EAM (force field) run on Cu3Pt [Pm-3m] finished: θD from elastic constants = 287.2 K